Calculated properties

| Formula | Space group | Case | Method | Nearest-neighbour Sc–N distance, charge state -3 [Å] | off-centre displacement of the Sc atom at charge -3 [Å] |
|---|---|---|---|---|---|
| disilicon dinitride oxide | Cmc2₁ | point defect Sc_{Si} | DD-RSH-CAM | 2.04 | 0.49 |